a (100)-oriented MoW surface (Cmmm) (4.8-Å-thick slab) was studied in PBE, where its work function Φ equals 4.10 eV.